With r2SCAN on HSE06 geometries, we obtain for Zn on Si's site next to interstitial O in diamond cubic Si (Fd-3m) (charge -1, spin 1/2, about Cs symmetry, nucleus: Zn with 4 Si at 2.34 to 2.48 Å, part of the defect, 2.48 Å from the atom with the most spin) a ⁶⁷Zn electric quadrupole coupling e²qQ/h of 41.6 MHz and a local spin population from Voronoi analysis of 0.136 electrons.

Calculations on S incorporated on the O sublattice in InGaZnO$_4$ (P2/m) (Ga and Zn ordered in rows, charge +3, spin 1/2, on the O site with 3 In and 1 Zn at a mean 2.12 Å, about C1 symmetry, nucleus: Zn with 3 O at 1.85 to 1.99 Å and 1 S at 2.37 Å, 2.37 Å from the atom with the most spin) with DD-PBE0 on HSE06 geometries (remark: this charge is never the stable one; the sign means little, as η is near 1) yield a ⁶⁷Zn electric quadrupole coupling e²qQ/h of 40.8 MHz.

With r2SCAN on HSE06 geometries, we obtain for C incorporated on the O sublattice in wurtzite ZnO (P6$_3$mc) (charge 0, spin 1, about C1 symmetry, nucleus: Zn with 3 O at 1.96 to 2.01 Å and 1 C at 2.01 Å, 2.01 Å from the atom with the most spin) a ⁶⁷Zn electric quadrupole coupling e²qQ/h of 5.44 MHz and a local spin population from Voronoi analysis of 0.092 electrons.

Calculations on Zn incorporated on the Ga sublattice in beta-Ga$_2$O$_3$ (C2/m) (charge +1, spin 1, on the Ga site with 4 O at a mean 1.84 Å, about Cs symmetry, nucleus: Zn with 4 O at 1.85 to 2.01 Å, part of the defect, 2.01 Å from the atom with the most spin) with DD-PBE0 on HSE06 geometries yield a ⁶⁷Zn electric quadrupole coupling e²qQ/h of -33.1 MHz and a local spin population from Voronoi analysis of 0.005 electrons.